Computed values

Formula & Space group & Functional & Excess enthalpy over a mechanical mixture of Pmm2 In2GaAlSb4 and Pmm2 In2GaAlAs4 [meV per atom] \\
\hline
In4Ga2Al2Sb3As5 & Amm2, No. 38 & PBE+D3(BJ) & 17.99 \\